Calculated properties

Calculations on an O atom (neighbours Zn at 1.95 Å (which has 4 O), Zn at 1.97 Å (4 O), Zn at 1.98 Å (4 O), Zn at 2.00 Å (5 O); 2.35 Å from the defect) at interstitial H (charge 0; as H on metal; nearest metals Zn at 1.7 Å, Zn at 1.8 Å, Zn at 2.8 Å, Zn at 2.9 Å and In at 2.9 Å) in a-In-Zn-O (cation ratio In:Zn = 1:3) with LAK on r²SCAN geometries (remark: a learned potential made the glass; the structure isn't a minimum in HSE06; this form is never the stable one in HSE06) yield a site-projected s spin magnetisation (PAW sphere) of 0.005 electrons and an atomic p spin population (PAW sphere) of 0.150 electrons.
Calculations on one V atom on free-standing pristine monolayer 1T-SnS2 with rev-vdW-DF2 on r²SCAN+rVV10 geometries (remark: not checked against measurements; assumes that the spin changes freely) yield a barrier to cross the sheet from its landing position of 1.90 eV and a permeation barrier across the sheet, referenced to the lowest-energy site of 3.79 eV.
Calculations on the recoil ejection of HfF from the surface of initially bare monoclinic HfO2(-111), then modified (O replaced by 2 F: 5.3 per nm²) (kick along the outward normal to the group HfF as a whole, which has 3 Hf-O and 4 Hf-F bonds to the surface and whose Hf lies 1.86 Å below the highest atom, 1.31 nm² cell at 0 K) with r²SCAN yield a mean length of its Hf-O bonds to the surface (before the kick) of 2.17 Å, a mean length of its Hf-F bonds to the surface (before the kick) of 2.28 Å, a Hf-F bond length within the group (before the kick) of 1.87 Å, a total QTAIM charge of the group prior to recoil of 2.10 e, a net Bader charge of the kicked hafnium atom prior to recoil of 2.74 e and a mean Bader charge on the bonded F neighbors before the kick of -0.76 e.
Calculations on the gas-phase dissociative electron attachment e⁻ + V(OMe)3 → V(OMe)2⁻ + OCH3 with r²SCAN-D4//ωB97X-D3(BJ) (remark: not checked against measurements) yield a reaction threshold energy from thermochemistry at 0 K of 3.29 eV.
Calculations on an interstitial Re atom in c-elemental silicon (charge 0, spin 1/2, about D2 symmetry, nucleus: Si with 4 Si at 2.35 to 2.39 Å and 1 Re at 2.72 Å, 2.72 Å from the atom with the most spin, mean of 2 alike, the lower in isotropic coupling's size of 2 such) with PBEsol on HSE06 geometries (remark: not a gapped ground state in this method; sensitive to the k-mesh) yield a net spin within the atom's Voronoi cell of 0.010 electrons.
With RPBE, we obtain for diffusion of the interstitial H along the Σ13 (510)[001] symmetric tilt grain boundary in rock-salt TiN (remark: not checked against measurements) an energy change on moving the defect from bulk TiN to the boundary (negative if energetically favourable) of -2.76 eV.
Calculations on the Sn–O complex (Sn_{Ga}–O_{i}) in monoclinic indium gallium zinc oxide [P2/m] (Ga and Zn ordered in rows, charge -1, Cs symmetry, local vibrational mode: the 2nd highest of 2 found about its light atoms, mainly a stretch of Sn-O) with RPBE at r²SCAN's lattice (remark: its lab check passed, but had no case like this; further local modes may be missing) yield an ω_harm of 704 cm^-1.
With B2GP-PLYP-D3(BJ)//ωB97X-D3(BJ), we obtain for gaseous Ni(acac)2 (name: bis(acetylacetonato)nickel) (remark: not checked against measurements; a ground state's spin is unsure; spin-contaminated; an electronic state is unsure) an IP_vert of 7.72 eV.